Crystal & Space group & System & Method & Remark & Result \\
\hline
Au$_{2}$Ag$_{7}$InSn$_{2}$ & #38 & neutral vacancy on the Sn sublattice (next to 6 Ag, 2 In and 4 Sn), 36-atom supercell & HSE & doubtful & average DOS within approximately ±0.4 eV of the Fermi level 0.203 states/eV per atom \\
SnSi$_{6}$CGe$_{6}$ & #8 & As replacing Ge (site 6 of 6), on 1 of 18 sublattice sites & r²SCAN & - & ΔE$_{sub}$ -0.19 eV \\
GaAlPSb & #115 & Si replacing P (next to 4 Al), on 1 of 8 sublattice sites & GGA-PBEsol & - & ΔE$_{sub}$ 1.70 eV \\
TiTe$_{5}$ & #63 & 2D slab, 1 ML & DFT-LDA & - & average DOS within approximately ±0.2 eV of the Fermi level 0.112 states/eV per atom \\
Ag$_{2}$Cu$_{7}$ & #139 & (110) surface, film thickness 7.7 Å & SOGGA & doubtful: it includes the strain energy of another functional's geometry & surface energy γ 1.64 J/m^2 \\
Hf$_{2}$Ta$_{2}$C$_{3}$ & #12 & - & PET-OMAD-S (machine-learned potential) & - & cell volume per atom 13.1 Å3/atom \\
TiTaSb & #139 & - & GGA-PBEsol & - & elastic stiffness constant C$_{33}$ 285.6 GPa; elastic stiffness constant C$_{44}$ 31.07 GPa; Poisson's ratio (Voigt–Reuss–Hill average) 0.378 \\
In$_{2}$GaTe$_{2}$Se & #107 & neutral vacancy on the Ga sublattice, 30-atom supercell & r²SCAN & - & mean outward displacement of first-shell atoms from the defect site 0.056 angstrom; maximum host-atom displacement 0.157 angstrom \\
Nb$_{4}$VIr$_{5}$ & #123 & - & r2SCAN+SOC & - & formation enthalpy -0.58 eV/atom \\
TiZnGa & #187 & (11-20) surface, film thickness 8.4 Å & r²SCAN & - & avg. NN distance r$_{NN}$ 2.570 angstrom; film thickness measured between the outermost atomic centers 6.767 angstrom; shortest nearest-neighbor distance 2.386 angstrom \\
FeRh4AuGa2 & P4/mmm & neutral Fe-on-Ga antisite (next to 4 Fe and 8 Rh), 32-atom cell, from the pure elements & HSE & doubtful: it includes the strain energy of another functional's geometry & defect formation enthalpy ΔH$_{f}$ 0.93 eV \\
CaMgSbI & #166 & 2D slab, 2 layers thick & PBEsol+D3 & - & ionization potential (IP) 5.12 eV \\
Ag2HgSnS3Te & Cm & (010) surface, 12.3 Å film & SevenNet-l3i5+D3(BJ) (machine-learned potential) & - & surface energy γ 0.44 J/m^2 \\
NbV$_{4}$Pt$_{5}$ & #123 & Fe replacing Pt (site 3 of 3), 20% Fe-doped & r²SCAN & - & unit-cell parameter a 2.714 angstrom; lattice constant c 18.96 angstrom; average distance from the dopant site to its 12 nearest neighbors 2.553 angstrom; relative change in volume per atom -3.267 % \\
Rh$_{8}$Sn & #139 & (001) surface, film thickness 5.8 Å & r²SCAN & doubtful & average DOS within approximately ±0.2 eV of the Fermi level 1.698 states/eV per atom \\
TiFeIrGa & #216 & (110) surface, film thickness 10.5 Å & r²SCAN & doubtful & average DOS within approximately ±0.2 eV of the Fermi level 0.616 states/eV per atom; spin polarization ratio near the Fermi energy -29.91 %; maximum spin magnetic moment on a single atom 2.648 μB \\
LaTa$_{6}$Sn$_{6}$ & #191 & neutral vacancy on the Sn sublattice (site 1 of 3), vs. pure elements, 26 atoms/cell & MACE-MPA-0 (machine-learned potential) & - & defect formation enthalpy ΔH$_{f}$ 2.87 eV \\
ZrTeSe4 & P2/m & - & r2SCAN+rVV10 & - & median ħω of optical transitions 2.711 eV \\
Sc$_{2}$Pd$_{2}$Ga & #71 & neutral antisite Ga on the Pd sublattice, 30-atom supercell & r²SCAN & - & mean outward displacement of first-shell atoms from the defect site 0.007 angstrom; maximum host-atom displacement 0.063 angstrom \\
Ca6FeN5 & P63/mcm & neutral Fe-on-Ca antisite, 24-atom cell & HISS & - & total spin moment per cell 10 μB; maximum spin magnetic moment on a single atom 3.343 μB \\
NiAl$_{12}$ & #204 & neutral vacancy on the Ni sublattice, 52-atom cell, Ni-rich growth conditions & HSE & doubtful: it includes the strain energy of another functional's geometry & defect formation enthalpy ΔH$_{f}$ 2.05 eV \\
Ca$_{5}$PdAg$_{4}$ & #123 & (110) surface, film thickness 5.1 Å & HSE & - & calculated band-gap energy 0.00 eV \\
Cs$_{4}$Ag$_{2}$PBi & #38 & neutral antisite Ag on the Bi sublattice, vs. pure elements, 32 atoms/cell & GGA-PBEsol & - & defect formation enthalpy ΔH$_{f}$ 2.38 eV \\
KAuC$_{2}$ & #123 & Ag replacing Au, on 1 of 8 sublattice sites & AM05 & doubtful: it includes the strain energy of another functional's geometry & ΔE$_{sub}$ 0.72 eV \\
triclinic As$_2$Be$_2$Sb$_2$SiSn & P1 & - & MS1 & - & reciprocal of the direction-averaged inverse hole effective mass 0.177 m_e; energy relative to the composition-weighted average of Be$_{2}$SnSiAs$_{4}$ and Be$_{2}$SnSiSb$_{4}$ in their I-4 forms 17.91 meV/atom \\
Au$_{2}$Cu$_{4}$Sn$_{3}$Bi$_{3}$ & #156 & - & SOGGA & - & average DOS within approximately ±0.4 eV of the Fermi level 0.417 states/eV per atom \\
Ga$_{5}$Al$_{3}$AsSb$_{7}$ & #25 & neutral antisite Ga on the Al sublattice (site 3 of 3), vs. pure elements, 32 atoms/cell & HSE & doubtful: it includes the strain energy of another functional's geometry & defect formation enthalpy ΔH$_{f}$ 0.20 eV \\
Ni3RhAl8 & Pm-3m & - & MACE-MPA-0 (machine-learned potential) & - & cell volume per atom 15.7 Å3/atom \\
SnPtO4 & Cmmm & - & r²SCAN & - & unit-cell parameter a 6.540 angstrom; unit-cell edge length b 6.599 angstrom; lattice constant c 3.198 angstrom; crystal density 9.091 g cm⁻³; avg. NN distance r$_{NN}$ 2.010 angstrom; mean Sn–neighbor distance (6 nearest neighbors) 2.054 angstrom \\
ScHf2Zn9 & - & (100) film, about 8 Å thick (on the ordered crystal's own axes) & HSE & - & workfunction 4.02 eV \\
In$_{3}$Ga$_{3}$S$_{2}$Te$_{4}$ & #8 & 2D slab, 3 layers thick & MS-PBEl & - & ionization potential (IP) 5.19 eV \\
NaAgF2 & R-3m & (010) surface, 9.8 Å film & HISS+SOC & - & CBM depth below vacuum 2.78 eV \\